Task: estimate the DFT (PBEsol) result for IrRuZnGa [F-43m].
Answer: volume 13.4 Å³ per atom

Task: estimate the r2SCAN meta-GGA result for Ca3CdO4 [Pmmm].
Answer: formation energy -2.76 eV per atom